SOGGA predicts that C₁₆H₁₂N₈Se₂ (P1̄) (under 3 GPa pressure) has a reciprocal of the direction-averaged inverse hole effective mass of 2.533 m_0.
r2SCAN+rVV10 gives NbPt₃Se₆Te₂ (P3m1) an average DOS within approximately ±0.4 eV of the Fermi level of 0.365 states/eV per atom.